Calculated properties

GGA-PBEsol predicts that Ga<sub>7</sub>NAs<sub>6</sub> (space group No. 146) has a lowest optical phonon at the zone centre (negative if imaginary) of 80.39 cm⁻¹.
GGA-PBEsol predicts that ScCuS<sub>2</sub> (space group No. 166) has a lowest optical phonon at the zone centre (negative if imaginary) of 73.22 cm⁻¹, a mean electronic relative permittivity of 7.754 and a long-wavelength refractive index (mean over directions) of 2.784.
MACE-MPA-0 (machine-learned potential) gives HfSn<sub>2</sub>GeO<sub>8</sub> (space group No. 10) a lowest optical phonon at the zone centre (negative if imaginary) of 91.42 cm⁻¹.
GGA-PBEsol predicts that La6Al2O (space group Fm-3m) (-0.75% uniaxial strain along [110]) has a lowest optical phonon at the zone centre (negative if imaginary) of 17.19 cm⁻¹.
r2SCAN meta-GGA predicts that Ti<sub>2</sub>Pt<sub>3</sub> (space group No. 139) has a lowest optical phonon at the zone centre (negative if imaginary) of 61.59 cm⁻¹.
r2SCAN meta-GGA gives Cd<sub>7</sub>Se<sub>5</sub>Te<sub>2</sub> (space group No. 160) a lowest optical phonon at the zone centre (negative if imaginary) of 17.21 cm⁻¹, a mean lattice thermal conductivity at 300 K of 4.332 W/(m K), a lattice thermal conductivity across the c axis at 300 K of 4.406 W/(m K) and a mean lattice thermal conductivity at 300 K with a single isotope of each element of 4.391 W/(m K).
PET-OMAD-S (machine-learned potential) predicts that Ti2S (space group P63/mmc) has a lowest optical phonon at the zone centre (negative if imaginary) of 108.3 cm⁻¹.
GGA-PBEsol gives In<sub>4</sub>GaPSb<sub>4</sub> (space group No. 160) a lowest optical phonon at the zone centre (negative if imaginary) of 25.65 cm⁻¹.
PET-OMAD-S (machine-learned potential) predicts that VRu<sub>2</sub>Zn (space group No. 123) (at 12 GPa) has a lowest optical phonon at the zone centre (negative if imaginary) of 157.1 cm⁻¹.
SevenNet-0+D3(BJ) (machine-learned potential) gives Sr<sub>2</sub>CAs<sub>2</sub>ClBr (space group No. 8) (uniaxial strain ε = -0.5% along [010]) (remark: doubtful: it relaxed to a cell whose proportions differ from the given one's by over 8%) a lowest optical phonon at the zone centre (negative if imaginary) of 49.57 cm⁻¹.
GGA-PBEsol predicts that WV2C2 (space group R-3m) (on the lattice of TiV2C2) has a lowest optical phonon at the zone centre (negative if imaginary) of 174.4 cm⁻¹.
GGA-PBEsol gives In<sub>2</sub>Ga<sub>2</sub>Sb<sub>3</sub>As (space group No. 156) ((0001) in-plane biaxial strain of -3%) a lowest optical phonon at the zone centre (negative if imaginary) of 28.12 cm⁻¹.
GGA-PBEsol gives Hf<sub>3</sub>ZrGe<sub>4</sub>Sb<sub>4</sub> (space group No. 107) (at 4 GPa) a lowest optical phonon at the zone centre (negative if imaginary) of 92.12 cm⁻¹.
GGA-PBEsol gives Cu<sub>2</sub>ZnI<sub>4</sub> (space group No. 121) (uniaxial strain ε = -1% along [100]) a lowest optical phonon at the zone centre (negative if imaginary) of 50.59 cm⁻¹, a mean electronic relative permittivity of 5.846 and a long-wavelength refractive index (mean over directions) of 2.418.
r2SCAN meta-GGA predicts that Bi<sub>2</sub>Ti<sub>4</sub>O<sub>11</sub> (bismuth tetratitanate) (space group No. 12) ((001) in-plane biaxial strain of -2%) has a lowest optical phonon at the zone centre (negative if imaginary) of -35.63 cm⁻¹.
GGA-PBEsol predicts that K<sub>5</sub>PS (space group No. 123) has a lowest optical phonon at the zone centre (negative if imaginary) of 47.95 cm⁻¹.
BEEF-vdW gives Ta<sub>2</sub>Mo (space group No. 164) a lowest optical phonon at the zone centre (negative if imaginary) of 116.4 cm⁻¹.
r2SCAN+D3(BJ) gives Hf<sub>2</sub>SSe<sub>2</sub>Te (space group No. 156) (uniaxial strain ε = +0.75% along [11-20]) a lowest optical phonon at the zone centre (negative if imaginary) of 20.12 cm⁻¹.
WC gives CaMg<sub>2</sub>P<sub>2</sub>O<sub>8</sub> (space group No. 147) a lowest optical phonon at the zone centre (negative if imaginary) of 48.87 cm⁻¹.
HSE06 hybrid DFT predicts that 1T-palladium ditelluride (uniaxial [0001] strain of -2.25%, laterally clamped) has a lowest optical phonon at the zone centre (negative if imaginary) of 55.87 cm⁻¹.
HSE06 hybrid DFT gives Rb<sub>3</sub>AuI<sub>2</sub> (space group No. 71) a lowest optical phonon at the zone centre (negative if imaginary) of 32.24 cm⁻¹.
SevenNet-0 (machine-learned potential) predicts that Li2Ga (space group Cmcm) has a lowest optical phonon at the zone centre (negative if imaginary) of 16.17 cm⁻¹.
r2SCAN meta-GGA predicts that HfPt<sub>3</sub> (space group No. 221) (cell parameters taken from VPt<sub>3</sub>) has a lowest optical phonon at the zone centre (negative if imaginary) of 140.4 cm⁻¹.
DFT-LDA predicts that SrMgZnAl (space group F-43m) (at 1.5 GPa) has a lowest optical phonon at the zone centre (negative if imaginary) of 116.3 cm⁻¹.